{"formula": "cyclo[C(CHCH3)CHCHCHCH] adsorbed on Ru(0001)", "xc": "r2SCAN+rVV10//rev-vdW-DF2", "remark": "the same calculation in rev-vdW-DF2 missed its lab check on binding energies", "harmonic free energy of adsorption at 10 Pa (200 °C) [eV]": -2.79, "harmonic free energy of adsorption at 10 Pa (300 °C) [eV]": -2.49, "harmonic free energy of adsorption at 10 Pa (400 °C) [eV]": -2.19}